Calculated properties

Compound & Case & Functional & Remark & Result \\
\hline
bare ruthenium(0001) & methanethiol adsorbed, 10 Pa gas pressure, 1.01 nm² cell & transition-state theory on r2SCAN+rVV10 & - & log10 of the equilibrium fractional coverage by the intact molecule, ignoring reactions (250 °C) 0.0 \\
amorphous SiO$_{2}$ film surface with an areal OH density of 4.1/nm² & MoF6 adsorbed on a full inhibitor layer of (dimethylamino)trimethylsilane (bound by SiMe3(NMe2) + H* → SiC3H9* + C2H7N; 2.8 per nm²), less one molecule per cell,, 10 Pa gas pressure, 1.45 nm² cell & transition-state theory on optB88-vdW//r2SCAN+rVV10 & not checked against measurements; one patch of a glass that a learned potential made; the slab has a lower form; with estimated vibrations & log10 of the equilibrium fractional coverage by the intact molecule, ignoring reactions (400 °C) -8.4 \\
bare tungsten(110) & RuO4 adsorbed, 10 Pa gas pressure, 1.13 nm² cell & transition-state theory on r2SCAN+rVV10 & a lower, reacted state exists & log10 of the equilibrium fractional coverage by the intact molecule, ignoring reactions (250 °C) 0.0 \\
non-crystalline Si$_{3}$N$_{4}$ with 4.3 surface NH$_{2}$ and 4.3 surface NH per square nanometer & SiH3(NSi2H6) adsorbed, 10 Pa gas pressure, 1.16 nm² cell & transition-state theory on optB88-vdW//r2SCAN+rVV10 & not checked against measurements; one patch of a glass that a learned potential made; the slab has a lower form & log10 of the equilibrium fractional coverage by the intact molecule, ignoring reactions (250 °C) -6.4 \\